Calculated properties

Task: estimate the r2SCAN+rVV10 result for perovskite BaTiO₃ with 1 Ba replaced by Ca and 1 Ti by Zr in a supercell of 8 formula units (single quasirandom atomic arrangement, relaxed to σij = 0) (remark: not checked against measurements).
Answer: energy relative to 0.875 perovskite BaTiO3 + 0.125 perovskite CaZrO3 52.6 meV per formula unit